Computed values

Crystal; System; Functional; Remark; Result
wurtzite GaN; S(N)-Mn(Ga), charge 0, Cs symmetry, local vibrational mode: the 3rd highest of 3, mainly a stretch of Mn-S, in a phonon gap; PBEsol at r2SCAN's lattice; its lab check passed, but had no case like this; wave number within the harmonic approximation 383 1/cm
amorphous Al2O3 with 7.2 OH per nm²; "band of the O-H stretch of hydrogen-bonded OH bonded to two Al (the higher in wavenumber of 2 such; one mode per cell) at the reacting site after the step O-H* + HfCl4 → O-HfCl3* + HCl, 1.1 nm² cell"; r2SCAN+rVV10; "such values missed their lab check in r2SCAN+rVV10; one small patch, and a learned potential made the glass; other bonds also changed, which the equation doesn't show; the product may have lower forms"; "wave number (harmonic) 3485 1/cm; harmonic frequency of the deuterated isotopologue (D replacing H) 2536 1/cm"